Computed values

Task: estimate the hybrid DFT (HSE06) result for BaCu2O3 (space group Cmmm) ((001) biaxial strain, ε = +0.5%).
Answer: calculated band gap 0.00 eV

Task: estimate the r2SCAN+rVV10 result for Mn3Sn (space group Fm-3m) (-1.5% strain applied along the [001] axis) (remark: not the ground state; doubtful).
Answer: orbital moment of the most magnetic element 0.008 μB, energy relative to the unstrained cell 0.168 meV/atom and uniaxial stress, positive in tension -0.137 GPa

Task: estimate the hybrid DFT (HSE06) result for Sr6AsP2At3 (space group C2/m) (+2% uniaxial strain along [100], other dimensions held).
Answer: calculated band gap 2.17 eV

Q: What does RPA@r2SCAN give for NiAl (space group R-3m)?
A: The energy relative to the CsCl type structure is 218.4 meV/atom.

Task: estimate the BEEF-vdW result for ordered Mg0.5Cd0.5Se (space group P4/mmm).
Answer: density of states within about 0.2 eV of the Fermi level 0.159 states/eV per atom and mean Fermi velocity 2.864 10⁵ m/s

Q: What does DFT-PBEsol give for hexagonal K3Bi (space group P63/mmc) (at 1 GPa)?
A: The lowest optical phonon at the zone centre (negative if imaginary) is 28.76 cm⁻¹.

Q: What does rVV10 give for Sc4SeS2 (space group R-3m)?
A: The bulk modulus is 81 GPa.

Task: estimate the DFT-PBEsol result for KScO2 (space group P6_3/mmc) (at 10 GPa).
Answer: elastic constant C33 268.4 GPa, elastic constant C44 66.25 GPa, Poisson's ratio (Hill average) 0.270, longitudinal speed of sound in a polycrystal 8.178 km/s, transverse speed of sound in a polycrystal 4.593 km/s and elastic Debye temperature 656.4 K

Q: What does DFT-PBEsol give for Fe4PtPd3 (space group P4/mmm)?
A: The volume is 13.3 Å³/atom.

Q: What does DFT (r2SCAN) give for Rh7Ag (space group Fm-3m)?
A: The density of states within about 0.2 eV of the Fermi level is 1.458 states/eV per atom, the shear modulus (Hill average) is 123.4 GPa, the Young's modulus (Hill average) is 318.2 GPa, the elastic constant C11 is 363.1 GPa, the elastic constant C12 is 195.4 GPa and the elastic constant C44 is 159.9 GPa.

Task: estimate the DFT (r2SCAN) result for Os2CoGe (space group F-43m) (remark: doubtful).
Answer: energy of formation 0.42 eV/atom

Task: estimate the DFT (r2SCAN) result for CrPt5 (space group Pm) (remark: doubtful: it includes the strain energy of another functional's geometry).
Answer: energy of formation -0.14 eV/atom

Q: What does r2SCAN+rVV10 give for Nb3MoSe2Te6 (space group P3m1) (-1% uniaxial strain along [1-100])?
A: The lattice constant a is 3.567 Å, the lattice constant c is 27.56 Å, the density is 7.052 g/cm³, the mean distance to the nearest neighbour is 2.726 Å, the shortest distance from Te to its first shell of neighbours is 2.720 Å and the longest distance from Te to its first shell of neighbours is 2.789 Å.

Task: estimate the PET-OMAD-S (machine-learned potential) result for LiScInAl (space group Pmmm) (remark: doubtful: it relaxed to a cell whose proportions differ from the given one's by over 8%).
Answer: energy of formation -0.35 eV/atom

Q: What does BEEF-vdW give for Sr2SBr2 (space group R-3m)?
A: The bulk modulus is 17 GPa.

Q: What does PET-MAD-S 1.6 (machine-learned potential) give for Pb7SiC4 (space group P3m1)?
A: The shear modulus (Hill average) is 11.36 GPa, the Young's modulus (Hill average) is 31.31 GPa, the elastic constant C11 is 71.98 GPa, the elastic constant C12 is 33.97 GPa, the elastic constant C13 is 26.21 GPa and the elastic constant C33 is 67.70 GPa.